Q: What does r2SCAN+rVV10 give for a free-standing (111) film of 5 cation layers cut from cubic (Fm-3m) ZrO2 (with 2 × (O replaced by NH) on each face per 45 Å² cell) (remark: not checked against measurements; the film left that phase as it relaxed, and what it became depends on the search)?
A: The mean cation q_Bader (cation layer 1 from the surface, two-face average) is 2.63 e, the mean cation q_Bader (cation layer 2 from the surface, two-face average) is 2.70 e and the mean cation q_Bader (cation layer 3 from the surface, two-face average) is 2.69 e.